Computed values

WV2TiN4 (Pmm2, No. 25) (-1.6% (001) biaxial strain) was studied in GFN1-xTB (tight binding), where its strain-induced change in total energy equals 8.357 meV per atom and its avg. in-plane stress (+ = tension) equals -11.04 GPa.
Within SevenNet-0 (machine-learned potential), SnSiO4 (C2) (-0.8% uniaxial strain along [010]) is found to have a strain-induced change in total energy of 0.135 meV per atom and a longitudinal stress in uniaxial tension (+) or compression (−) of -0.273 GPa.
Within PBE+D3(BJ), rhombohedral tungsten disulfide (+3.6% shear, axes [1-100] and [0001]) is found to have a strain-induced change in total energy of 1.806 meV per atom and a shear stress component of 0.972 GPa.
Within PET-OMat-S (machine-learned potential), zinc-blende cadmium sulfide (ε_biax = +1.5% in the (110) plane, all other strains zero) is found to have a strain-induced change in total energy of 4.338 meV per atom and an avg. in-plane stress (+ = tension) of 1.706 GPa.